Simulation summary

| Compound | Symmetry | Case | Theory | Remark | Result |
|---|---|---|---|---|---|
| BaGa4Sn | P3m1 | (11-20) surface plane, film 7.1 angstroms in thickness | GGA-PBEsol | - | surface energy 0.5 J/m² |
| GaLiMg6O8 | P4/mmm | Ga_{Mg}^{×} defect (site 3 of 3), supercell size: 32 atoms, reference: pure elements | r²SCAN | doubtful: it includes the strain energy of another functional's geometry | formation energy 4.5 eV |
| AlGa | Pm | - | GGA-PBEsol | - | density of states within about 0.4 eV of the Fermi level 0.366 states/eV per atom |
| AgBiK2Sb2 | P-4m2 | V_{Sb}^{×} defect, 24-atom supercell | GGA-PBEsol | - | mean outward shift of the defect site's first shell of neighbours -0.088 Å; largest shift of a host atom 0.668 Å |
| Bi4S3Te3 | - | As substituting for S (3-fold site) in a sheet, 1 in 6 | r²SCAN | doubtful | work function 5.9 eV |
| PtCu5 | Cmmm | - | r²SCAN | - | density of states within about 0.2 eV of the Fermi level 0.292 states/eV per atom |
| C2Cs2Pt | P-3m1 | - | GGA-PBEsol | - | theoretical widest gap near the Fermi level 1.118 eV; theoretical gap between filled and empty levels 1.118 eV |
| GeSi2Sn | R3m | - | HSE | - | theoretical band gap 0.4 eV |
| AuLiSn2 | P-3m1 | - | LDA | - | volume 21 Å³ per atom |
| Ba2Te3 | I4_1md | (110) surface plane, film 7.0 angstroms in thickness | WC | - | electron affinity 3.5 eV |
| ZnCr2O4 | I41/amd | In substituting for Zn, 1 in 4 | GGA-PBEsol | - | lattice constant a 5.958 Å; lattice constant c 8.239 Å; mean distance from the doped site to its 4 nearest neighbours 2.078 Å; change in volume per atom 3.203 % |
| Ba2NbO12Pb2Zr3 | I4mm | - | GGA-PBE | doubtful | density of states within about 0.4 eV of the Fermi level 0.193 states/eV per atom |
| MoN2Ti2V | Imm2 | (100) surface plane, film 4.0 angstroms in thickness | LDA | - | work function 3.8 eV |
| magnesium carbonate | Pnma | (110) surface plane, film 9.4 angstroms in thickness | GGA-PBE | - | ionization energy 6.5 eV |
| trigonal GST-147 | - | V_{Sb}^{×} defect (site 1 of 2), supercell size: 36 atoms, reference: pure elements | SevenNet-0 (machine-learned potential) | doubtful: it includes the strain energy of another functional's geometry | formation energy 0.9 eV |
| Co2Fe3Ni | P4/mmm | - | GGA-PBEsol | - | formation energy 0.0 eV per atom |